amorphous In-Ga-Zn oxide (In:Ga:Zn = 1:1:2), O atom (bonded to 1 In and 2 Ga; 3.35 Å from the defect) at an O vacancy holding one H (charge -1; as H on metal; the missing O was bonded to 1 Ga and 2 Zn; nearest metals Zn at 1.6 Å, Ga at 1.7 Å, Zn at 2.1 Å, Zn at 3.2 Å and Ga at 3.3 Å) by LAK on r²SCAN geometries (remark: such values missed their lab check; a learned potential made the glass; it may ionize in a larger cell; metals trap two of the electrons, and in HSE06 such forms are almost never as stable as charge +1) -> ¹⁷O quadrupolar coupling constant C_Q 5.37 MHz